HgPbSe [P3m1, no. 156] | DFT-r2SCAN | harmonic mean of the directional hole effective masses 0.636 m₀ | Hill shear modulus 8.24 GPa | E_Hill 21.83 GPa | c11 45.84 GPa | c12 20.15 GPa
BiMoN3 [Ama2, no. 40], uniaxial strain ∥ [100]: -1% | DFT-r2SCAN | harmonic mean of the directional hole effective masses 0.446 m₀ | strain energy Es 1.005 meV/atom | σ (uniaxial, tension positive) -2.026 GPa
BiLiO6Sc2 [R3, no. 146] | r2SCAN+rVV10+SOC (remark: doubtful) | harmonic mean of the directional hole effective masses 1.928 m₀
Al4Ga2P3Sb3 [P-4m2, no. 115], (001) biaxial strain, ε = -1.2% | DFT-PBEsol | harmonic mean of the directional hole effective masses 0.182 m₀ | strain energy Es 2.383 meV/atom | average in-plane stress (tensile positive) -1.286 GPa